DFT results

| Formula | Symmetry | System | Functional | Mean density of states in a window of roughly ±0.2 eV centred on EF [states/eV per atom] |
|---|---|---|---|---|
| Mo3Re5 | P4/mmm | - | MVS | 0.819 |
| BaZn2Si | P6_3/mmc | keeping the BaLi2Si lattice | LAK | 0.302 |